DFT results

a-SiO2 (4.1 OH/nm²), HfCl4 adsorbed on a full inhibitor layer of (dimethylamino)trimethylsilane (bound by SiMe3(NMe2) + H* → SiC3H9* + C2H7N; 2.8 per nm²), less one molecule per cell,, 1.45 nm² cell, gas at 10 Pa
functional: transition-state theory on r²SCAN+rVV10
remark: not checked against measurements; one patch of a glass that a learned potential made; the slab has a lower form; with estimated vibrations
lg θeq for molecular adsorption at 250 °C, with no reactions considered: -4.4